Calculated properties

Crystal & Space group & Method & Result \\
\hline
Ag1 Mg2 Pt1 & P4/mmm & PET-OMAD-S (machine-learned potential) & C44 60.54 GPa; νH 0.324; longitudinal sound velocity vl (polycrystalline) 3.878 km/s; shear sound speed (polycrystalline) 1.981 km/s; θD^el 259.4 K \\
Rh1 W4 & I4/mmm & DFT-PBEsol & C33 360.6 GPa; C44 119.6 GPa; direction-averaged ωp 5.229 eV; ab-plane unscreened plasma frequency 5.393 eV; ωp ∥ c 4.886 eV; bulk resistivity × MFP, directional mean 7.347 10⁻¹⁶ Ω m² \\